Calculated properties

With PBEsol, we obtain for Ag2CuSn [Pmn21] (-1.6% biaxial strain in the (100) plane) an average DOS within approximately ±0.2 eV of the Fermi level of 0.255 states/eV per atom, a total energy per atom referenced to zero strain of 4.085 meV/atom and an average in-plane stress (tensile positive) of -2.524 GPa.
Calculations on rhombohedral VCo3GeSi3 [R3, No. 146] with PBEsol yield an average DOS within approximately ±0.2 eV of the Fermi level of 0.920 states/eV per atom.
Calculations on monoclinic NiCu2Al [P2/m, No. 10] ((001) in-plane biaxial strain of -0.5%) with PBE yield an average DOS within approximately ±0.2 eV of the Fermi level of 0.451 states/eV per atom, an average Fermi velocity of 5.351 10⁵ m/s and a total energy per atom referenced to zero strain of 0.672 meV/atom.
Calculations on trigonal ordered NbS1.5Se0.5 [P3m1, No. 156] (biaxially strained by +2% in the (0001) plane, cell otherwise fixed) with r2SCAN yield an average DOS within approximately ±0.2 eV of the Fermi level of 0.892 states/eV per atom.
Calculations on 1T-MoTe2 [P-3m1] (at 1 GPa) with LDA yield an average DOS within approximately ±0.2 eV of the Fermi level of 0.391 states/eV per atom and an average Fermi velocity of 3.404 10⁵ m/s.
With PBEsol, we obtain for tetragonal HfMoSe5 [I4mm, No. 107] an average DOS within approximately ±0.2 eV of the Fermi level of 0.625 states/eV per atom.
With PBEsol, we obtain for tetragonal Sr2TiMnO6 [P4/mmm, No. 123] (remark: not the ground state; doubtful) an average DOS within approximately ±0.2 eV of the Fermi level of 0.100 states/eV per atom and a spin polarization P close to the Fermi level of 97.93 %.
Calculations on orthorhombic Co2NiCu [Imm2, No. 44] ([100]–[010] shear strain: +1.2%) with r2SCAN yield an average DOS within approximately ±0.2 eV of the Fermi level of 0.839 states/eV per atom, an average Fermi velocity of 3.268 10⁵ m/s, a spin polarization P close to the Fermi level of -67.63 % and a maximum local spin moment of 1.894 μ_B.
With rev-vdW-DF2, we obtain for tetragonal CuSn3O4 [P4mm, No. 99] an average DOS within approximately ±0.2 eV of the Fermi level of 0.223 states/eV per atom.
With r2SCAN, we obtain for HfTiMo2C4 [C2/m] an average DOS within approximately ±0.2 eV of the Fermi level of 0.313 states/eV per atom.
With WC, we obtain for tetragonal Cu3Se2 [P4mm, No. 99] an average DOS within approximately ±0.2 eV of the Fermi level of 0.496 states/eV per atom.
With optB88-vdW, we obtain for cubic Ag2PdSn [F-43m, No. 216] (with the lattice vectors of Ag2NiSn) an average DOS within approximately ±0.2 eV of the Fermi level of 0.301 states/eV per atom and an average Fermi velocity of 10.97 10⁵ m/s.
With WC, we obtain for V2WTi2C5 [R-3m] an average DOS within approximately ±0.2 eV of the Fermi level of 0.343 states/eV per atom.
With r2SCAN, we obtain for PtTe2 [P-3m1] an average DOS within approximately ±0.2 eV of the Fermi level of 0.389 states/eV per atom and an average Fermi velocity of 5.566 10⁵ m/s.
Calculations on CsCl-type ScRu (uniaxial [110] strain of +3%) with PBEsol yield an average DOS within approximately ±0.2 eV of the Fermi level of 0.913 states/eV per atom, an average Fermi velocity of 5.172 10⁵ m/s, a total energy per atom referenced to zero strain of 6.375 meV/atom and a uniaxial normal stress (compression negative) of 4.282 GPa.
With LDA, we obtain for tetragonal PtCuAl4 [P4/mmm, No. 123] an average DOS within approximately ±0.2 eV of the Fermi level of 0.360 states/eV per atom.
Calculations on monoclinic CoNiGeSi [Pm, No. 6] with PBE yield an average DOS within approximately ±0.2 eV of the Fermi level of 0.360 states/eV per atom.
Calculations on TiVO4 [I-4m2] (+1% uniaxial strain along [001]) with revTPSS yield an average DOS within approximately ±0.2 eV of the Fermi level of 0.538 states/eV per atom, a spin polarization P close to the Fermi level of 99.06 % and a maximum local spin moment of 1.006 μ_B.
Calculations on CdGa2SnO6 [P-6m2] (on the lattice of CdIn2SnO6) with r2SCAN yield an average DOS within approximately ±0.2 eV of the Fermi level of 0.085 states/eV per atom.
Calculations on Pt2SSe3 [P3m1] (+2.4% uniaxial strain along [11-20]) with r2SCAN (remark: doubtful) yield an average DOS within approximately ±0.2 eV of the Fermi level of 0.158 states/eV per atom.
Calculations on trigonal PdWS3Se [P3m1, No. 156] (3 GPa) with rev-vdW-DF2 yield an average DOS within approximately ±0.2 eV of the Fermi level of 0.314 states/eV per atom.
Calculations on rock-salt InAs [Fm-3m] with SCAN yield an average DOS within approximately ±0.2 eV of the Fermi level of 0.547 states/eV per atom and an average Fermi velocity of 8.317 10⁵ m/s.
Calculations on tetragonal La2FeScO6 [P4/mmm, No. 123] (20 GPa) with AM05 yield an average DOS within approximately ±0.2 eV of the Fermi level of 0.317 states/eV per atom, a spin polarization P close to the Fermi level of -77.45 % and a maximum local spin moment of 2.034 μ_B.
Calculations on tetragonal La2FeGaO6 [P4/mmm, No. 123] with PBEsol yield an average DOS within approximately ±0.2 eV of the Fermi level of 0.293 states/eV per atom and a spin polarization P close to the Fermi level of -65.14 %.